Simulation summary

crystal & theory & remark & result \\
\hline
AlAs(110) on top of Bi$_{2}$In$_{4}$S$_{9}$(001) & r2SCAN+rVV10 & - & work of separation 1.17 J/m2; closest atomic contact across the interface 2.27 Å; dipole-induced potential shift at the interface 0.0552 eV \\
In(110) on top of AlGaN$_{2}$(100) [wurtzite (11-20)] & r2SCAN+rVV10 & this method failed a lab check: work of separation & work of separation 1.25 J/m2 \\
film of CuPd(110) on Sr$_{2}$TiO$_{4}$(001) (K2NiF4 structure) & r2SCAN+rVV10 & this method failed a lab check: a work of adhesion's change between two substrates & work of separation 1.08 J/m2; effective work of adhesion min(W$_{sep}$, 2γ_metal) 1.08 J/m2; contact angle 116 deg \\
CaZnF$_{4}$(112) on top of YVO$_{4}$(100) & r2SCAN+rVV10 & - & work of separation 1.09 J/m2; closest atomic contact across the interface 1.95 Å; dipole-induced potential shift at the interface -0.816 eV \\
Ge$_{3}$N$_{4}$(10-10) on top of NaCl(100) & r2SCAN+rVV10 & - & work of separation 0.807 J/m2; closest atomic contact across the interface 2.20 Å; dipole-induced potential shift at the interface 0.642 eV \\
Pm-3m SrTiO3(110) on Fd-3m Si(110), fit 2 & r2SCAN+rVV10 & - & work of separation 1.80 J/m2; closest atomic contact across the interface 1.71 Å; dipole-induced potential shift at the interface -1.22 eV \\
Th$_{3}$Sb$_{4}$(110) on top of Ca$_{3}$BiN(110) & r2SCAN+rVV10 & - & work of separation 1.28 J/m2; closest atomic contact across the interface 2.12 Å; dipole-induced potential shift at the interface 2.87 eV \\
CaSnF$_{6}$(01-12) on top of K$_{3}$Sb(0001) & r2SCAN+rVV10 & - & work of separation 0.341 J/m2; closest atomic contact across the interface 2.61 Å; dipole-induced potential shift at the interface 1.60 eV \\